## ordered Ga₀.₅Al₀.₅N in Pmm2
GGA-PBEsol results
theoretical band gap: 2.5 eV